{"compound": "HfC", "space_group": "Fm3̄m", "system": "V_C–H complex", "method": "r2SCAN+rVV10 on rescaled r2SCAN geometries", "remark": "not checked against measurements", "log10 of the vacancy-to-host-atom ratio at which half of the hydrogen is trapped at 100 °C": -25.4, "log10 of the vacancy-to-host-atom ratio at which half of the hydrogen is trapped at 400 °C": -14.0, "log10 of the vacancy-to-host-atom ratio at which half of the hydrogen is trapped at 800 °C": -8.8}
{"compound": "Mo₂C", "space_group": "Pbcn", "system": "V_Mo–H complex", "method": "RPBE on rescaled r2SCAN geometries", "remark": "not checked against measurements", "log10 of the vacancy-to-host-atom ratio at which half of the hydrogen is trapped at 100 °C": -4.0, "log10 of the vacancy-to-host-atom ratio at which half of the hydrogen is trapped at 400 °C": -2.3, "log10 of the vacancy-to-host-atom ratio at which half of the hydrogen is trapped at 800 °C": -1.6}
{"compound": "IrO₂", "space_group": "P4₂/mnm", "system": "V_Ir–H complex", "method": "r2SCAN+rVV10 on rescaled r2SCAN geometries", "remark": "not checked against measurements", "log10 of the vacancy-to-host-atom ratio at which half of the hydrogen is trapped at 100 °C": -27.0, "log10 of the vacancy-to-host-atom ratio at which half of the hydrogen is trapped at 400 °C": -15.3, "log10 of the vacancy-to-host-atom ratio at which half of the hydrogen is trapped at 800 °C": -9.9}
{"compound": "AlTi₂C", "space_group": "P6₃/mmc", "system": "V_Al–H complex", "method": "r2SCAN", "remark": "not checked against measurements", "log10 of the vacancy-to-host-atom ratio at which half of the hydrogen is trapped at 100 °C": -11.0, "log10 of the vacancy-to-host-atom ratio at which half of the hydrogen is trapped at 400 °C": -6.3, "log10 of the vacancy-to-host-atom ratio at which half of the hydrogen is trapped at 800 °C": -4.0}